First-principles data

crystal & symmetry & case & theory & remark & result \\
\hline
manganese titanium selenide (Mn$_2$TiSe$_4$) & Cm, #8 & (010) surface, d$_{slab}$ = 7.0 Å & HISS & doubtful: it includes the strain energy of another functional's geometry & surface energy σ 0.25 J/m² \\
K$_3$F$_2$Br & Immm, #71 & Se-for-Br substitution, 1 out of 5 & r²SCAN0 & - & theoretical maximum bandgap in the neighbourhood of the Fermi energy 3.083 eV; theoretical ε(lowest unoccupied) − ε(highest occupied) 2.736 eV; cell spin magnetic moment 1 Bohr magnetons; largest atomic spin magnetic moment 0.833 Bohr magnetons \\